DFT results

CaLa2Zn (Immm), (001) surface, 6.1 Å film; LDA (remark: doubtful: it includes the strain energy of another functional's geometry); surface energy: 1.11 J/m2
LiO3 (Imm2), (010) surface, 5.0 Å film; HSE06 (remark: doubtful: it includes the strain energy of another functional's geometry); surface energy: 0.35 J/m2